Formula  Symmetry  Theory  net spin moment [μB/atom]
hexagonal thallium monotelluride  P6₃/mmc  r2SCAN+rVV10  0.00
monoclinic (CH₃OCl)(HCl)  P2₁  r2SCAN+D4  0.00
tetragonal sodium chromium oxide Na₃CrO₄  I4̄2m  r2SCAN+U  0.00
trigonal manganese monoxide  P3  r2SCAN+U  0.00
tetragonal ruthenium rhenium oxide RuReO₄  I4₁md  DFT-r2SCAN  0.00
rhombohedral bismuth zirconium sulfide Bi₂Zr₅S₁₃  R3̄m  r2SCAN+rVV10  0.00
orthorhombic sodium monophosphide  P2₁2₁2₁  LAK  0.00
NaAuF4  Pcca  DFT-r2SCAN  0.00